{"compound": "Au2TiAl", "space_group": "Fm-3m", "method": "r²SCAN+rVV10", "remark": "with spin-orbit coupling", "energy relative to the most stable decomposition products [meV per atom]": 44}
{"compound": "Ho3SbO7", "space_group": "Cmcm", "method": "r2SCAN", "energy relative to the most stable decomposition products [meV per atom]": -47}